DFT results

According to WC, Y2TaNbO8 in C2 (remark: doubtful: it includes the strain energy of another functional's geometry) has a formation energy of -3.3 eV/atom. At the PBEsol level, a neutral oxygen self-interstitial in monoclinic Mg₄ZrTiO₈ in C2/m (28-atom cell, chemical potentials of the pure elements) shows a formation energy of 1.2 eV. At the LDA level, a sheet of InBr3 in C2/m (2 layers) shows a hole mass (harmonic mean over directions) of 2.326 m_e. At the PBE level, a (110)-oriented surface of tetragonal CoAu in P4/mmm (9.8 Å thick) shows a density of states within about 0.2 eV of the Fermi level of 1.353 states/eV per atom, a spin polarisation near the Fermi level of -77.59 % and a largest spin moment on one atom of 1.922 μB. According to r2SCAN, a (11-20)-oriented surface of rhombohedral Mg₂AsI in R3m (11.2 Å thick) has an ionization energy of 5.1 eV. At the PBE level, NaNbSeS in P-6m2 (remark: doubtful) shows a hole mass (harmonic mean over directions) of 0.656 m_e. At the PBEsol level, monoclinic ZrTiO₄ (zirconium titanate) in C2/m shows a volume of 13 Å³/atom. At the PBE level, orthorhombic Al₃GaSb₂As₂ in Cmm2 shows a mean electron effective mass of 0.13 m_e. At the PBE+D3(BJ) level, a freestanding sheet of 2H-gallium(II) sulfide (4L) shows a mean distance to the nearest neighbour of 2.355 Å, a height between the outermost atoms of 27.83 Å and a mean spacing of the layers of 7.720 Å. According to AM05, a neutral carbon-site vacancy (next to 3 Nb and 3 Zr) in trigonal ZrNb₃C₂N₂ in P3m1 (32-atom supercell) has a density of states within about 0.4 eV of the Fermi level of 0.400 states/eV per atom. As measured, AlAs (F-43m) has an ionisation energy of 6 eV. At the PBE level, a (10-10)-oriented surface of WZ aluminum arsenide (3.5 Å thick) shows an ionization energy of 5.6 eV. According to PBE, triclinic In₂Ga₄Al₆As₃P₉ in P1 (remark: doubtful: it includes the strain energy of another functional's geometry) has an energy of mixing from InGa2Al3As6 and InGa2Al3P6 in the P1 structure of 4.624 meV/atom. At the PBEsol level, the (010) surface of ZrGeO4 in Cmmm (6.7 Å film) shows a mean distance to the nearest neighbour of 1.909 Å, a distance between the film's outermost nuclei of 6.114 Å and a shortest distance between two atoms of 1.833 Å. At the RPBE level, a (110)-oriented surface of CaF2-type cobalt disilicide (9.4 Å thick) (remark: doubtful: it includes the strain energy of another functional's geometry) shows a surface energy of 1.6 J/m2. According to HSE06@PBE, a neutral antimony-on-bismuth antisite defect (site 3 of 3) in a sheet of Bi₃SbTe₆ (20-atom supercell) has an electron affinity of 4.3 eV. Measurements on Si0.5Ge0.5 (alloy, amorphous) find an optical gap of 1.43 eV (film, hydrogenated a-Si,Ge:H, about 50 at.% Ge, magnetron sputtered, Tauc plot). At the HSE06 level, a (110)-oriented surface of zinc-blende SiGe (9.8 Å layer with hydrogen surface passivation) shows a calculated band gap of 1.7 eV. At the LDA level, a (0001)-oriented surface of hexagonal K₃P (potassium phosphide) in P6₃/mmc (19.4 Å thick) shows a surface energy of 0.3 J/m2. At the LDA level, the (11-20) surface of CdZnO2 in R3m (10.0 Å film) shows a mean distance to the nearest neighbour of 1.953 Å, a distance between the film's outermost nuclei of 8.817 Å and a shortest distance between two atoms of 1.833 Å. According to LDA, a (001)-oriented surface of ε-FeSi-type nickel monosilicide (6.8 Å thick) has a surface energy of 1.2 J/m2. According to r2SCAN, a neutral antimony-site vacancy in A15 Ti₃Sb (32-atom supercell) (remark: doubtful: the average over energy may be far from the value at the Fermi level itself, and can even change the other way) has a density of states within about 0.4 eV of the Fermi level of 1.421 states/eV per atom. At the r2SCAN level, NbW2V3C3 in R3 shows a density of states within about 0.4 eV of the Fermi level of 0.463 states/eV per atom and an energy of mixing from NbVC and WVC in the P3m1 structure of -11.44 meV/atom. According to LDA, an iodine atom occupying a selenium lattice site (site 1 of 4) in trigonal Hf₃ZrSe₈ in P-3m1 (with 12.5% iodine) has a calculated gap between filled and empty levels of 0.000 eV. At the r2SCAN+D3(BJ) level, a freestanding sheet of trigonal SiSSe in P3m1 (5L) shows a cleavage energy of 0.4 J/m2. According to PBEsol, PtI2 in P-1 has a lattice constant a of 6.730 Å, a lattice constant b of 6.886 Å and a lattice constant c of 8.615 Å. According to HSE06, a (110)-oriented surface of tetragonal ScInN₂ in P4/mmm (4.6 Å thick) has an ionization energy of 4.1 eV. At the HSE06@PBE level, a freestanding sheet of rhombohedral Ga₂TeSe in R3m (3L) (remark: doubtful) shows an electron affinity of 4.5 eV. At the SevenNet-l3i5 (machine-learned potential) level, a (100)-oriented surface of tetragonal STO in I4/mcm (5.6 Å thick) shows a surface energy of 0.8 J/m2. At the PW91 level, a (010)-oriented surface of orthorhombic Ta₂S₅ in Pmmn (7.3 Å thick) (remark: doubtful) shows a work function of 5.3 eV. According to PBE, tetragonal PbSi₂Ge₃ in I-4m2 has a formation energy of 0.2 eV/atom. At the MACE-MPA-0 (machine-learned potential) level, PtPdSi2 in Pmn21 shows a volume of 15 Å³/atom. At the r2SCAN+rVV10 level, a freestanding sheet of rhombohedral bismuth(III) selenide (2L) shows an ionization energy of 5.8 eV. At the PBE level, a (11-20)-oriented surface of trigonal ScAlN₂ in P3m1 (10.0 Å thick) shows an ionization energy of 4.3 eV.